First-principles data

According to ωB97X-D3(BJ), the reactant complex of the gas-phase oxidative addition IrCp + HI → IrHCpI (triplet electronic state) has a r(I–H) of the scissile bond of 1.62 Å, a Mayer bond order of the I–H bond broken in the reaction of 0.93, a r(Ir–I) for the bond made in the reaction of 2.54 Å, an Ir–I Mayer BO (bond made in the reaction) of 0.73, a r(Ir–H) for the bond made in the reaction of 3.39 Å and an Ir–H Mayer BO (bond made in the reaction) of 0.03.

At the ωB97X-D3(BJ) level, the reactant complex of the gas-phase oxidative addition Rh(EtCp)(CO) + HI → RhH(EtCp)I(CO) (S = 0) shows a r(I–H) of the scissile bond of 1.62 Å, a Mayer bond order of the I–H bond broken in the reaction of 0.94, a r(Rh–I) for the bond made in the reaction of 2.58 Å, a Rh–I Mayer BO (bond made in the reaction) of 0.62, a r(Rh–H) for the bond made in the reaction of 3.38 Å and a Rh–H Mayer BO (bond made in the reaction) of 0.02.